{"compound": "CHC(C)O adsorbed on Rh(211) precovered with 16.9 O per nm²", "system": "1.07 nm² cell", "method": "rev-vdW-DF2", "remark": "this method missed its lab check on clean surfaces; the surface itself rearranges; the layer rearranges into a higher form than its reference, and a lower one may exist; an adsorbed state may be short-lived; the layer has a lower arrangement that the search missed; may include a further rebuilding of the surface; the layer is metastable", "formation energy (against CH4(g), H2O(g) and H2(g)) [eV]": 5.52, "change in adsorption energy from the clean surface (positive if weaker) [eV]": 2.07}
{"compound": "InGaZnO4 (amorphous, low density, 5.53 g/cm³)", "system": "In atom (bonded to 6 O; 3.95 Å from the defect) at an O vacancy (charge +2; the missing O was bonded to 2 In, 1 Ga and 1 Zn; nearest metals Zn at 2.2 Å, In at 2.5 Å, In at 2.6 Å, Ga at 3.0 Å and Ga at 3.3 Å)", "method": "r²SCAN", "remark": "not checked against measurements; a learned potential made the glass; includes a lasting rearrangement of the glass; without the cell's charged background, about 0.2 eV higher per unit of positive charge; with the core hole its sign may differ", "initial-state In 1s binding-energy shift (relative to its element's mean in the defect-free film) [eV]": 0.45, "initial-state In 1s binding-energy shift (relative to the same atom without the defect) [eV]": 0.31}
{"compound": "bare Ru(0001)", "system": "reaction Hf(OtBu)4 → Hf(OtBu)3* + OtBu* (Hf(OtBu)4 = tetrakis(tert-butoxo)hafnium) at a full inhibitor layer of acetylacetone (enol) (bound by Hacac → C5H7O2* + ½ H2; 2.5 per nm²), 1.57 nm² cell", "method": "optB88-vdW//r2SCAN+rVV10", "remark": "not checked against measurements; an unconfirmed saddle; the inhibitors move aside, over an unknown barrier", "transition-state energy (relative to the separated reactants) [eV]": 1.15, "activation barrier (from the adsorbed state) [eV]": 2.64, "shift of the transition-state energy by the inhibitor (inhibited less uninhibited surface, each at its best site) [eV]": 3.08}
{"compound": "Ge(OMe)4 adsorbed on bare Cu(111)", "system": "non-dissociative adsorption, θ = 1.14 nm⁻²", "method": "r2SCAN+rVV10", "remark": "at best metastable, as a reacted form is lower in r2SCAN+rVV10", "deformation energy of the surface [eV]": 0.17, "deformation energy of the adsorbate [eV]": 3.27, "interaction energy of the deformed adsorbate and surface [eV]": -4.81, "nonlocal dispersion term of the adsorption energy [eV]": -0.81}
{"compound": "Ir(EtCp)(cod) adsorbed on Ir(211)", "system": "cod: 1,5-cyclooctadiene", "method": "detailed balance with unit sticking on rev-vdW-DF2", "remark": "this method missed its lab check on binding energies", "log10 of the desorption rate constant in s⁻¹ (200 °C)": -26.5, "log10 of the desorption rate constant in s⁻¹ (300 °C)": -18.3, "log10 of the desorption rate constant in s⁻¹ (400 °C)": -12.5}
{"compound": "decomposition of surface-bound MoOCl to surface-bound MoO and chlorine adatom on Mo(110)", "method": "r2SCAN+rVV10//rev-vdW-DF2", "remark": "the same calculation in rev-vdW-DF2 missed its lab check", "activation barrier from the adsorbed reactant [eV]": 0.39}
{"compound": "amorphous indium gallium zinc oxide with an atomic ratio of In:Ga:Zn = 4:2:3", "system": "O atom (bonded to 1 Ga and 2 Zn at 1.82 to 1.98 Å), pristine structure from quench run 5", "method": "LAK on r2SCAN geometries", "remark": "such values missed their lab check; a learned potential made the glass", "quadrupole coupling C_Q of ¹⁷O [MHz]": 5.78}
{"compound": "single Ir atom on freestanding 1T-SnS2 monolayer with two S vacancies at nearest sites on opposite faces", "method": "rev-vdW-DF2 on r2SCAN+rVV10 geometries", "remark": "the same calculation in r2SCAN+rVV10 missed its lab check", "binding energy (at its deepest site, against the free atom, positive if bound) [eV]": 7.14, "energy relative to the free atom (at the transition state for passing through) [eV]": -4.88, "energy relative to an adatom on the pristine sheet (at its deepest site) [eV]": -1.01, "energy relative to an adatom on the pristine sheet (at the transition state for passing through) [eV]": 1.25}
{"compound": "amorphous In-Ga-Zn oxide (In:Ga:Zn = 2:3:1)", "system": "Ga atom (with a share of the trapped electrons; neighbours O at 1.86, 1.92 and 1.94 Å; nearest metal In at 2.70 Å; 3.41 Å from the defect) at interstitial H (charge -1; as a hydroxyl; nearest metals Zn at 2.5 Å, Ga at 2.6 Å, In at 2.8 Å, In at 2.9 Å and In at 3.0 Å)", "method": "LAK on r2SCAN geometries", "remark": "such values missed their lab check; a learned potential made the glass; metals trap two of the electrons, and in HSE06 such forms are almost never as stable as charge +1; includes a lasting rearrangement of the glass", "quadrupole coupling C_Q of ⁷¹Ga [MHz]": -19.2, "field-gradient asymmetry η": 0.14}
{"compound": "near-interface Si dangling bond (back bonds: 2 Si, 1 O) in HfO2 on Si(001)", "system": "0.4 Å into the Si from interface 1, the upper (001) face of Si against HfO2, total charge 0, reaction: Si• + HF → Si-F + H", "method": "r²SCAN", "remark": "one path at one site in one model; the released atom ends up bonded, not free; an end point may not be fully relaxed; more than one step, with one saddle converged; the reactants have a lower arrangement; not checked against measurements", "forward barrier [eV]": 0.24}
{"compound": "rhombohedral Al2O3 (aluminium oxide)", "space_group": "R-3c", "system": "corundum-type, under pure shear stress along [1-100] on (0001)", "method": "r²SCAN", "lowest phonon frequency (over a small supercell's wavevectors without the translations, negative if imaginary, at 17.5% shear strain) [THz]": 4.25}
{"compound": "the gas-phase dissociation PtF → Pt + F", "method": "CCSD(T)//ωB97X-D3(BJ)", "remark": "not checked against measurements; a ground state's spin is unsure", "bond dissociation energy at 0 K [eV]": 3.45}
{"compound": "hexagonal NiRhP", "space_group": "P-62m", "system": "at the r2SCAN equilibrium geometry", "method": "PBEsol", "mean Fermi velocity [×10⁵ m/s]": 3.16}
{"compound": "monoclinic HfO2", "space_group": "P21/c", "system": "Zr migration by the vacancy mechanism, path: the lowest for long-range travel along one line, on Hf's site, paired with a vacancy of Hf, charge -4", "method": "r²SCAN", "remark": "not checked against measurements", "migration barrier [eV]": 3.17}
{"compound": "zinc-blende carborundum", "system": "Cr incorporated on the Si sublattice (CrSi), charge state 0, 2 unpaired spins, defect concentration 1e20 cm⁻³", "method": "PBEsol (partly with r2SCAN force constants) + T-matrix and Boltzmann transport", "remark": "the same calculation in r2SCAN missed its lab check; leaves out scattering by the defect's spin or reorientation; from a small supercell, whose images affect the defect strongly", "mean phonon-defect scattering rate from the force-constant change alone (2 THz) [ns⁻¹]": 0.076, "mean phonon-defect scattering rate from the force-constant change alone (3 THz) [ns⁻¹]": 0.41, "mean phonon-defect scattering rate from the force-constant change alone (4 THz) [ns⁻¹]": 1.4, "mean phonon-defect scattering rate from the force-constant change alone (6 THz) [ns⁻¹]": 9.5, "mean phonon-defect scattering rate from the force-constant change alone (8 THz) [ns⁻¹]": 70, "mean phonon-defect scattering rate from the force-constant change alone (12 THz) [ns⁻¹]": 39}
{"compound": "gas-phase ion-pair formation e⁻ + AlMe3(PH3) → AlMe2(PH3)⁺ + CH3⁻ + e⁻", "method": "r2SCAN-D4//ωB97X-D3(BJ)", "remark": "not checked against measurements", "thermochemical threshold energy at 0 K [eV]": 8.71}